Computed values

DFT-HSE06 gives CaCo7F16 (space group I422) a formation energy of -2.65 eV/atom. DFT-r2SCAN predicts that tetragonal Y2AlThN4H (space group No. 140) has a formation energy of -1.61 eV/atom. DFT-HSE06 predicts that Tl2Ti2O7 (space group Fd-3m) has a formation energy of -1.92 eV/atom. DFT-HSE06 gives monoclinic Ba15CuW7ReO40 (space group No. 8) a formation energy of -2.60 eV/atom. r2SCAN+rVV10 gives monoclinic CdSn2O2(PO4)2 (space group No. 14) a formation energy of -2.09 eV/atom. r2SCAN+rVV10 predicts that Na2Ti3Te2 (space group I4/mmm) has a formation energy of -0.53 eV/atom. r2SCAN+D4 gives orthorhombic Hg(NO3)2 (space group No. 68) a formation energy of -0.27 eV/atom. DFT-r2SCAN predicts that orthorhombic cesium lanthanum cadmium telluride (CsLaCdTe3) (space group No. 63) has a formation energy of -1.39 eV/atom.